Crystal & Space group & Method & Remark & Pugh's ratio B/G & Longitudinal sound velocity [km/s] & S-wave velocity VS [km/s] & Average acoustic velocity [km/s] & Debye temperature θD [K] & κL,min [W/(m·K)] \\
\hline
intermetallic Co2NbIn & No. 225 & r2SCAN & metallic, and in good metals electrons carry most of the heat & 1.96 & 5.72 & 3.15 & 3.51 & 429 & 1.1 \\
zinc gold fluoride ZnAu2F8 & No. 14 & r2SCAN & - & 1.63 & 2.66 & 1.54 & 1.71 & 212 & 0.55 \\
intermetallic BaSrAu3 & No. 63 & r2SCAN & metallic, and in good metals electrons carry most of the heat & 2.56 & 2.77 & 1.40 & 1.57 & 152 & 0.33 \\
La4Pt3Sn & Pmm2 & r2SCAN & metallic, and in good metals electrons carry most of the heat & 3.65 & 3.33 & 1.49 & 1.68 & 167 & 0.39 \\
BiAlTeO6 & P-31c & r2SCAN & - & 2.00 & 6.17 & 3.38 & 3.76 & 484 & 1.3 \\
Sb2O3 & C2/m & r²SCAN+rVV10 & - & 2.03 & 2.91 & 1.59 & 1.77 & 204 & 0.51 \\
calcium iridium zinc germanide Ca2Ir2ZnGe3 & No. 8 & r2SCAN & metallic, and in good metals electrons carry most of the heat & 1.80 & 3.83 & 2.16 & 2.40 & 269 & 0.64 \\
Ag2AuSnTe4 & I-42m & r²SCAN+rVV10 & metallic, and in good metals electrons carry most of the heat & 4.80 & 3.08 & 1.24 & 1.41 & 132 & 0.31 \\
intermetallic BaMgAgAl2 & No. 44 & r2SCAN & metallic, and in good metals electrons carry most of the heat & 1.78 & 4.43 & 2.51 & 2.79 & 284 & 0.61 \\
C9H3Co2FO6 & No. 15 & r²SCAN+rVV10 & - & 2.73 & 5.46 & 2.71 & 3.04 & 411 & 1.2 \\
scandium zirconium nickel silicide ScZr2Ni4Si4 & No. 71 & r2SCAN & metallic, and in good metals electrons carry most of the heat & 1.55 & 7.16 & 4.21 & 4.67 & 574 & 1.5 \\
Ba2NiB2O6 & No. 12 & r²SCAN+U & - & 3.38 & 4.99 & 2.30 & 2.59 & 333 & 1.0 \\
B3 beryllium selenide & - & r2SCAN & - & 1.40 & 6.05 & 3.66 & 4.05 & 467 & 1.1 \\
BiCaS2F & No. 129 & r²SCAN+rVV10 & - & 2.19 & 4.42 & 2.36 & 2.63 & 283 & 0.66 \\
intermetallic Ba3Ag3In & No. 63 & r2SCAN & metallic, and in good metals electrons carry most of the heat & 2.80 & 2.71 & 1.33 & 1.49 & 139 & 0.29 \\
barium manganese tin oxide Ba2MnSnO6 & No. 225 & r²SCAN+U & - & 1.47 & 6.67 & 3.98 & 4.40 & 558 & 1.5 \\